ωB97M-V//ωB97X-D3(BJ) predicts that gaseous Co(CO)(NO)(thf) (name: carbonyl(nitrosyl)(tetrahydrofuran)cobalt) (remark: spin-contaminated) has a contribution of nitrogen 2p atomic orbitals to the molecular orbital holding the excess electron in the dissociated anion of 50 %, a contribution of oxygen 2p atomic orbitals to the molecular orbital holding the excess electron in the dissociated anion of 38 %, a contribution of carbon 2p atomic orbitals to the molecular orbital holding the excess electron in the dissociated anion of 7 %, a fraction of the fragmented anion's excess-electron orbital lying outside the occupied free-atom shells of 5 % and a √⟨r²⟩ for the orbital holding the added electron in the fragmented anion of 1.8 Å.